Computed values

Rb$_3$Cs$_2$AtO$_6$ [C2/m] was studied in r²SCAN, where its enthalpy of formation equals -1.22 eV/atom. Within r²SCAN, rubidium potassium silver fluoride (Rb$_2$KAgF$_6$) [I4/m] is found to have a mean Bader atomic volume of rubidium of 27.1 Å^3, a mean Bader atomic volume of potassium of 17.9 Å^3, a mean Bader atomic volume of silver of 12.3 Å^3 and a mean Bader atomic volume of fluorine of 16.6 Å^3. C18H12Br2N2Pd [P-1] was studied in r2SCAN+rVV10, where its NN H–C separation equals 1.08 Å, its NN N–C separation equals 1.34 Å, its closest C–C contact distance equals 1.37 Å, its NN N–Pd separation equals 2.06 Å and its NN Pd–Br separation equals 2.43 Å. Within r²SCAN, Sr$_3$Pd$_2$Ga intermetallic [Pnma] is found to have a Fermi-level density of states of 0.63 per eV per atom.